Ti4In2CO [P-3m1] by HSE06 → theoretical energy gap 0.00 eV
SrLa4Al4TiO15 [Pmma], (001) face by r2SCAN (remark: may be polar) → surface energy per unit area 4.38 J/m2
CuAu-ordered InAlAs2, (112) face by r²SCAN+rVV10 → ionisation energy 5.41 eV
MgZr3C2 [P6_3/mmc], element: Zr by r²SCAN, harmonic → square root of the one-axis MSD of zirconium atoms at 298 K calculated with the r²SCAN functional 0.059 Å
molybdenum triiodide (MoI3) [P6_3/mcm], (21-30) face by r²SCAN+U+rVV10 (remark: perhaps lowered by a distortion) → surface energy per unit area 0.13 J/m2
Heusler Pd2MnAl [Fm-3m], (221) surface by r2SCAN → work function 4.19 eV
La2SnO2 [I4/mmm] by r²SCAN+rVV10 → volume 23.6 Å³ per atom
Ba3Sb2O [Pbam] by r2SCAN → heat of formation -1.76 eV atom⁻¹
β-PrZnPO, (0001) face by r2SCAN (remark: 4f levels left out) → ionisation energy 4.77 eV
GaSiO3 [P-31m] by r2SCAN → volume 11.5 Å³ per atom
Ag2HgSnTe2S2 [C2], (100) surface by r2SCAN → surface energy per unit area 0.20 J/m2
clinopyroxene NaScGe2O6 by r2SCAN → BTE-calculated LTC along the a axis at 300 K using r2SCAN 2.59 W/m·K, κ_lat,b (300 K, BTE, r2SCAN) 2.69 W/m·K, lattice thermal conductivity along the c axis at 300 K (BTE, r2SCAN) 3.98 W/m·K, MFP below which phonons contribute 50% of κ_lat at 300 K (r²SCAN, BTE) 14.8 nm, mean κ_lat at 300 K with no phonon–isotope scattering (r2SCAN phonon BTE) 3.07 W/m·K, four-phonon scattering rate of heat-carrying phonons normalized to their total rate at 300 K (Boltzmann equation, r2SCAN functional) 20.5 %
cobalt disulfide (CoS2) [Pa-3], (110) face by r2SCAN → surface energy per unit area 0.93 J/m2
Zr3Fe4Si4 [Immm] by r²SCAN, from the optical spectrum → ħω_p (Drude) 1.90 eV
Y2TeS2 [Immm] by perturbation theory (r²SCAN) → electronic relative permittivity ε_el provided to AMSET 6.1
KZn2(BO3)Br2 [R32], (10-14) face by r2SCAN → surface energy per unit area 0.37 J/m2
pentaniobium trisilicide (Nb5Si3) [I4/mcm], (100) face by r2SCAN → surface energy per unit area 2.66 J/m2
Be2GeSiP4 [I-4] by r2SCAN → volume 17.1 Å³ per atom
Ga2GeS [I-42d], temperature: 300 by r2SCAN → lattice thermal conductivity along the c axis at 300 K (BTE, r2SCAN) 9.32 W/m·K
Cs2Te3 [Pnma], (101) surface by r2SCAN → surface energy per unit area 0.13 J/m2
Fe2O(PO4) [C2/c] by PBEsol+DMFT at 600 K with no U on the anions (remark: with a gap that is probably too wide) → DMFT absorption onset (α = 5 μm⁻¹) in the insulating state 4.2 eV, α(633 nm) from DMFT 0.0 per μm, reflectivity at 633 nm (DMFT) 8 %, paramagnetic band gap in the DMFT optical calculation 3.1 eV, α_sol (200 nm film, DMFT) 0.8 %
Ca2ZnSe2S [Cmc21] by Boltzmann equation in r²SCAN → fractional contribution of intermode tunnelling to κ_ph at T = 300 K from the phonon Boltzmann equation in r2SCAN 12.25 %, r2SCAN anisotropy ratio (max/min) of the lattice thermal conductivity κ_L at 300 K 1.42, κ_lat along the lowest-conductivity axis (T = 300 K, r²SCAN) 1.56 W/m·K, r2SCAN average phonon linewidth-to-frequency ratio at 300 K 5.4 %, κ_l,avg (300 K, phonon BTE, r2SCAN) 1.95 W/m·K
BaW2O4(PO4)2 [P21/c] by r2SCAN → heat of formation -2.55 eV atom⁻¹
Ba8AuBi5 [I-4] by r²SCAN+rVV10 → volumetric mass density 6.63 g/cc, energy above the convex hull of competing phases 11 meV per atom, cohesive energy (E_coh) 3.58 eV atom⁻¹
Ni7Si3 [C2/m] by r2SCAN → heat of formation -0.46 eV atom⁻¹
TaPd5 [Cmmm] by r²SCAN, for the best-conducting or the mean polarisation (remark: above a zero of ε1 at 0.66 eV that is too damped to count) → ħω_p of the lowest plasmon (most conductive polarisation or polarisation average) 9.09 eV
Mg3ZnS4 [P-43m] by G0W0@r²SCAN → onset energy of fast electron-initiated impact ionization (G0W0) 9.23 eV, theoretical G₀W₀ QP energy gap taken as input to the ionization rates 4.92 eV, onset energy of fast impact ionization for holes (G0W0) 11.3 eV, hot-electron lifetime 15 eV above the conduction band edge (G0W0) 0.71 fs
YBiO3 [R3c], temperature: 300 by HSE06 → largest eigenvalue of the κ_l tensor at 300 K (HSE06 + BTE) 4.49 W/m·K, directionally averaged lattice thermal conductivity κ_L of the isotopically pure crystal at 300 K from the HSE06 phonon BTE 4.32 W/m·K, 4ph share of the total scattering rate of heat-carrying phonons at 300 K (HSE06 phonon BTE) 10.0 %, HSE06 BTE mean free path Λ_50 at 50% thermal conductivity accumulation at 300 K 49.1 nm, HSE06 lattice thermal conductivity in the a direction at 300 K from the phonon BTE 4.49 W/m·K, lattice thermal conductivity along the b axis at 300 K from the Boltzmann transport equation with HSE06 4.49 W/m·K
InGaTeO6 [P321] by r2SCAN → theoretical energy gap 2.43 eV
Zn2(PO4)(OH) [P-1] by r2SCAN → heat of formation -1.92 eV atom⁻¹
D019 Ti3In by G0W0@r²SCAN → G0W0 electron lifetime at 2 eV 3.4 fs, inelastic mean free path (IMFP) of 2 eV electrons from G₀W₀ 0.6 nm, inelastic mean free path (IMFP) of 5 eV electrons from G₀W₀ 0.3 nm, G0W0 hole lifetime at 2 eV 2.4 fs, hot-hole inelastic mean free path λ_h at 2 eV from one-shot GW 0.6 nm
TiV3 [P4/nmm] by PBEsol → shear modulus 26 GPa, E-modulus 74 GPa